## gas-phase reaction Ru(EtCp)(dmpd) + H2O → Ru(dmpd)(OH) + EtCpH, dmpd: 2,4-dimethylpentadienyl
ωB97M(2)//PBE0-D3(BJ) results
remark: not checked against measurements; the saddle lies below the separated products; the barrier from the reactants' complex may be much higher
apparent enthalpy barrier of the single step at 298 K, relative to infinitely separated reactants: 184.1 kJ mol⁻¹

## elemental tantalum (Im3̄m), in tension along [221], other stresses relaxed
PBEsol results
true tensile stress σ at ε = 15%: 17.8 GPa
true tensile stress σ at ε = 17.5%: 20.3 GPa
true tensile stress σ at ε = 20%: 22.5 GPa

## gas-phase reaction Al(MeCp)I2 → AlI2 + MeCp
r²SCAN-D4//PBE0-D3(BJ) results
remark: not checked against measurements
ΔH_rxn at 298 K: 293.7 kJ mol⁻¹

## the gas-phase dissociation BMe2(OSiMe3) → BMe2 + OSiMe3
r²SCAN-D4//ωB97X-D3(BJ) results
remark: not checked against measurements
bond dissociation energy at 0 K: 6.07 eV

## gaseous Ag(NH3)⁻, in loosely held pieces, anion of: amminesilver
ωB97M-V//ωB97X-D3(BJ) results
ground-state multiplicity: 1

## a Si dangling bond (backed by two O and one Si) near the interface of SiO2 on Si(001) (model 2), 0.9 Å into the amorphous SiO2 from interface 1, total charge 0, reaction: Si-H + H2O → Si-OH + H2
RPBE results
remark: one path at one site in one model; not checked against measurements
reactant-state energy measured from the neutral passivated site and a gas-phase H₂O molecule at infinite separation: 0.14 eV
transition-state energy relative to the isolated neutral passivated site and gas-phase H₂O: 1.70 eV

## gas-phase reaction IrCp(chd) + NH3 → Ir(NH2)(chd) + CpH, chd: 1,3-cyclohexadiene
PBE0-D3(BJ) results
modulus of the imaginary harmonic frequency of the transition structure: 1218 1/cm
d_TS(N-H), breaking bond: 1.383 Å
d_TS(Ir-C), breaking bond: 3.060 Å
d_TS(C-H), forming bond: 1.323 Å
d_TS(Ir-N), forming bond: 2.037 Å

## amorphous WO3 with 4.1 OH per nm² (a model of tungsten's native oxide), bis(acetylacetonato)dioxomolybdenum adsorbed, 1.46 nm² cell
ωB97M-V//r²SCAN+rVV10 results
remark: not checked against measurements; one patch of a glass that a learned potential made
molecular adsorption energy (negative if bound): -1.40 eV

## a-GaZnO (Ga:Zn = 1:5), O atom (of a hydroxyl; neighbours Zn at 1.94 Å (which has 4 O), Zn at 2.05 Å (4 O), Zn at 2.07 Å (4 O); H at 1.003 Å; 1.0 Å from the defect) at interstitial H (charge +1; as a hydroxyl; nearest metals Zn at 2.4 Å, Zn at 2.4 Å, Zn at 2.6 Å, Zn at 2.8 Å and Zn at 2.8 Å)
LAK ΔSCF on r²SCAN geometries results
remark: a learned potential made the glass; includes a lasting rearrangement of the glass; without the cell's charged background, about 0.2 eV higher per unit of positive charge
ΔBE(O 1s) relative to the O mean in the defect-free film: 1.69 eV

## molybdenum (Im3̄m), 1/2⟨111⟩ screw dislocation with an H interstitial, Burgers vector 1/2⟨111⟩, line along ⟨111⟩, one defect per 8.1 Å of line
r²SCAN on PBEsol geometries results
remark: this method missed its lab check in other metals
segregation energy to the dislocation, sign chosen so that positive means attraction: 0.44 eV

## the aqueous cleavage of the Ti-N bond of Ti(OH)3-NHTi(OH)3 (a cluster model of the oxidised surface of a nitride of Ti) by two HF, 3 further explicit waters, etchant at 1 mol/L, its parts already together, a path on which the metal first binds the new group
ωB97M-V/SMD//B3LYP-D4 results
remark: this method missed its lab check; no saddle was found, so a constrained structure stands in for it; includes the metal's uptake of water; the metal may hold too few waters; forms with a further bridge, which can be much lower, were left out
relative electronic energy of TS3 (Ti-N scission, separated reactants set to zero): -142.0 kJ mol⁻¹

## aqueous equilibrium [Hf(H2O)8]⁴⁺ + F⁻ ⇌ [HfF(H2O)7]³⁺ + H2O
PBE0-D3(BJ)/SMD//B3LYP-D4 with no outer waters results
remark: the same calculation in ωB97M-V/SMD missed its lab check; the method's mean absolute error on like measurements is 8.8 log units
log10 of the stability constant at 25 °C: 27.8

## substrate-free ZrO₂ film with a thickness of 3 cation layers, cut parallel to the (001) plane of the polar Pca21 crystal, polar axis c, with 1 × (F⁻ added on the positive face and O replaced by F on the negative face) per 27 Å² cell
r²SCAN+rVV10 results
remark: not checked against measurements; rough, as the bare film leaves this phase
per-pair energy of placing charges on the bare film's surfaces by reaction with HF and elimination of H₂O (negative means energetically favourable): -1.665 eV

## unsupported 6-cation-layer Hf₀.₅Zr₀.₅O₂ (100) slab cleaved from the monoclinic P21/c phase, Hf and Zr in alternate planes, with 1 HF taken up on each face per 27 Å² cell
one-shot HSE06 on r²SCAN+rVV10 orbitals and geometries results
remark: not checked against measurements; sensitive to the arrangement of H; the k-mesh can miss a band edge
electron affinity E_vac − E_C (bulk E_C, avg. of both faces): 3.57 eV

## beta-trisilicon tetranitride, lithium-for-silicon substitution (Li_Si), charge -3
HSE06 results
remark: its small supercell probably lowers the symmetry
on-site force constant of Li along the softest direction: 7.3 eV/Å²
on-site IFC of Li (intermediate axis): 8.4 eV/Å²
Li self-force constant along the stiffest principal axis: 9.7 eV/Å²

## ZnF₂(s) (P42/mnm), etch reaction ZnF2(s) + CH3OH(g) → ZnF(OCH3)(g) + HF(g)
ωB97M-V//r²SCAN+rVV10 results
remark: only r2SCAN+rVV10 has a lab check's verdict
energy of the overall reaction per atom removed: 3.11 eV